When Zn-doped zincblende GaN (12.5% cation substitution) with charge-compensating vacancies on 4.17% of the N sites (stress-free, one quasi-random Ga42Zn6N46 cell) is calculated with r2SCAN+rVV10 (remark: not checked against measurements), the total energy relative to the wurtzite structure is 31.7 meV per formula unit.

When layered hexagonal (held flat) ZnO (stress-free) is calculated with DFT-LDA (remark: not checked against measurements), the total energy relative to the wurtzite structure is 124.4 meV per formula unit.